First-principles data

| compound | space group | system | theory | remark | result | experiment |
|---|---|---|---|---|---|---|
| MgCuAgZn6 | Cm | - | PBEsol | - | density of states within about 0.4 eV of the Fermi level 0.277 states/eV per atom; highest zone-centre vibration of the computed cell 269.9 cm⁻¹ | - |
| MgCu6Al | P-6m2 | neutral Mg(Cu) (site 1 of 2), 24-atom host supercell | rev-vdW-DF2 | - | density of states within about 0.4 eV of the Fermi level 0.300 states/eV per atom | - |
| CaOCl | C2/m | 2D form, 1L | r2SCAN+D3(BJ) | - | electron affinity 4.2 eV | - |
| anti-ReO3 Cu3N | - | - | GAM | - | calculated widest gap near the Fermi level 0.743 eV; calculated gap between filled and empty levels 0.743 eV | optical gap = 1.92 eV (anti-ReO3, UV-vis absorption) |
| AgBiSBr2 | Cmcm | neutral Bi-on-Ag antisite, 30-atom cell | HSE06+D3(BJ) | doubtful | net spin moment of the cell 0.500 μB; largest spin moment on one atom 0.171 μB | - |
| Hf3Pd4Ge2Si2 | C2/m | neutral v(Pd), pure-element reservoirs, 33-atom supercell | r2SCAN | - | defect formation energy 1.9 eV | - |
| Ca4MgCo3S8 | Fmm2 | - | r2SCAN | doubtful: the reference from which the result counts may be unsound | energy of mixing from CaMgS2 and CaCoS2 in the Pmmn structure -4.873 meV/atom | - |
| Zr2Ru3In | P4/mmm | neutral v(Zr), 24-atom host supercell | PBEsol | - | density of states within about 0.4 eV of the Fermi level 0.744 states/eV per atom | - |
| Mg3La4Y | P4/mmm | (110) slab, 8.2 Å slab | HSE06 | - | work function 3.0 eV | - |
| ScNbSi | P4/nmm | - | PBEsol+DMFT | - | largest lasting moment of a d shell in the paramagnet 0.081 μB; largest instantaneous moment of a d shell 1.722 μB | - |
| Y6Bi2Sb3Te | P-1 | In(Sb) (site 1 of 2), 1 out of 9 | r2SCAN+SOC | doubtful: it includes the strain energy of another functional's geometry | substitution energy 2.1 eV | - |
| TaCo5 | Cmmm | (100) slab, 5.3 Å slab | r2SCAN+rVV10 | - | work function 4.5 eV | - |